Simulation summary

A foreign Cu atom on the (0001) crystal face of Ru [P6_3/mmc, hexagonal] (unreconstructed, with the A step (close-packed, with a square microfacet), on the vicinal (01-19) surface with terraces 10.5 Å wide on average, between A and B steps in turn, one Cu per 8.1 Å of step) was studied in DFT (PBEsol) (remark: not checked against measurements), where its energetic preference for the best step site over the best terrace site (positive for accumulation at steps) equals 0.41 eV, its shift in step-edge energy per unit length for terrace-to-step transfer of copper equals -51 meV/Å, its log10 enrichment factor of the preferred step site over the preferred terrace site from dilute-limit Boltzmann statistics at 25 °C equals 7.0, its log10 enrichment factor of the preferred step site over the preferred terrace site from dilute-limit Boltzmann statistics at 200 °C equals 4.4 and its log10 enrichment factor of the preferred step site over the preferred terrace site from dilute-limit Boltzmann statistics at 400 °C equals 3.1.

The solute Mn on the (111) surface of Cu [Fm-3m] (unreconstructed, with the B step (close-packed, with a triangular microfacet), on the vicinal (332) surface with terraces 11.7 Å wide, one Mn per 7.6 Å of step) was studied in DFT (PBEsol) (remark: not checked against measurements; the binding is too near zero to tell its sign), where its energetic preference for the best step site over the best terrace site (positive for accumulation at steps) equals 0.02 eV, its shift in step-edge energy per unit length for terrace-to-step transfer of manganese equals -2 meV/Å, its log10 enrichment factor of the preferred step site over the preferred terrace site from dilute-limit Boltzmann statistics at 25 °C equals 0.3, its log10 enrichment factor of the preferred step site over the preferred terrace site from dilute-limit Boltzmann statistics at 200 °C equals 0.2 and its log10 enrichment factor of the preferred step site over the preferred terrace site from dilute-limit Boltzmann statistics at 400 °C equals 0.1.